Simulation summary

With CHGNet 0.3.0 (machine-learned potential), we obtain for the (10$\bar{1}$0) facet of indium aluminum phosphide In$_{2}$AlP$_{3}$ (space group P$\bar{3}$m1) (13.0 Å film) a γ$_{surf}$ of 0.1 J m⁻².
With PBEsol, we obtain for the (010) surface of α-V2O5 (space group Pmmn) (17.3 Å film) a γ$_{surf}$ of 0.7 J m⁻².
Calculations on intermetallic WPb$_{2}$(0001) (space group P6$_{2}$22) (5.1 Å film) with optB86b-vdW (remark: doubtful: it includes the strain energy of another functional's geometry) yield a γ$_{surf}$ of 0.7 J m⁻².
Calculations on the (110) facet of niobium phosphide NbP (space group I4$_{1}$md) (7.0 Å film) with PET-MAD-S 1.6 (machine-learned potential) yield a γ$_{surf}$ of 2.2 J m⁻².
Calculations on the (100) facet of lithium carbide LiC (space group Immm) (5.4 Å film) with optB88-vdW (remark: doubtful: it includes the strain energy of another functional's geometry) yield a γ$_{surf}$ of 0.8 J m⁻².
Calculations on 2H-AlN(11$\bar{2}$0) (9.4 Å film) with PBEsol (remark: doubtful: it includes the strain energy of another functional's geometry) yield a γ$_{surf}$ of 2.4 J m⁻².
With PBE, we obtain for TiO$_{2}$-II(100) (space group Pbcn) (4.5 Å film) (remark: doubtful: it includes the strain energy of another functional's geometry) a γ$_{surf}$ of 1.1 J m⁻². Measurements on TiO2 (rutile, P42/mnm) find a mean surface energy of 2.2 J/m² (surface enthalpy).
With PBEsol, we obtain for In$_{2}$AlNP$_{2}$(11$\bar{2}$0) (space group P3m1) (5.8 Å film) a γ$_{surf}$ of 0.8 J m⁻².
Calculations on the (110) facet of scandium aluminum nitride Sc$_{2}$AlN$_{3}$ (space group I4/mmm) (6.6 Å film) with PBE yield a γ$_{surf}$ of 1.0 J m⁻².
With PET-MAD-S 1.6 (machine-learned potential), we obtain for the (11$\bar{2}$0) facet of lithium copper aluminum arsenide Li$_{2}$CuAlAs$_{2}$ (space group R3m) (8.3 Å film) a γ$_{surf}$ of 0.6 J m⁻².
With PBE, we obtain for the (010) facet of iridium nickel germanide IrNiGe$_{2}$ (space group P2$_{1}$/m) (5.4 Å film) (remark: doubtful: it includes the strain energy of another functional's geometry) a γ$_{surf}$ of 1.5 J m⁻².
With PET-OMAD-S (machine-learned potential), we obtain for α-WO$_{3}$(100) (space group P4/ncc) (5.3 Å film) a γ$_{surf}$ of 0.9 J m⁻².